* amorphous InGaZnO₄ quenched at 3 K/ps, O atom (bonded to 1 In, 2 Ga and 1 Zn; 2.87 Å from the defect) at an O vacancy holding one H (charge +1; as H on metal; the missing O was bonded to 2 In, 1 Ga and 1 Zn; nearest metals Ga at 1.6 Å, Zn at 2.0 Å, In at 2.2 Å, In at 2.6 Å and Zn at 3.3 Å): r2SCAN meta-GGA (remark: not checked against measurements; a learned potential made the glass; without the cell's charged background, about 0.2 eV higher per unit of positive charge; with the core hole its sign may differ) initial-state O 1s binding-energy shift (relative to its element's mean in the defect-free film) 0.94 eV, initial-state O 1s binding-energy shift (relative to the same atom without the defect) 0.30 eV